r²SCAN gives In incorporated on the Sn sublattice in SnCdNa2Br6 in R3, #146 (1 in 4) a net spin moment of the cell of 1 μB and a largest spin moment on one atom of 0.361 μB.